Calculated properties

Crystal; Symmetry; Theory; Result
InAsO4; I41/amd; GGA-PBEsol; "directionally averaged hole effective mass (harmonic mean) 2.652 m₀; shear modulus (VRH average) 54.66 GPa; Young's modulus (Voigt–Reuss–Hill average) 145.0 GPa; elastic stiffness constant C11 209.5 GPa; elastic stiffness constant C12 51.73 GPa"
hexagonal C2MgSbV4; P-6m2; GGA-PBEsol; "electronic DOS in a window of about ±0.2 eV centered on the Fermi energy 0.778 states/eV per atom; shear modulus (VRH average) 78.75 GPa; Young's modulus (Voigt–Reuss–Hill average) 193.9 GPa; elastic stiffness constant C11 223.1 GPa; elastic stiffness constant C12 49.27 GPa; elastic stiffness constant C13 79.84 GPa"